Calculated properties

Ti<sub>6</sub>CdSn (Pmm2) by HSE → density of states N(E) averaged over approximately E<sub>F</sub> ± 0.2 eV 0.455 states/eV per atom